crystal & system & theory & r_H–I (forming bond) [Å] & Mayer bond order of the incipient H···I bond \\
\hline
saddle point for the gas-phase MoI$_{4}$ + SiHCl$_{3}$ → Mo(SiCl$_{3}$)I$_{3}$ + HI silylation reaction & S = 1 pathway & ωB97X-V & 1.92 & 0.39 \\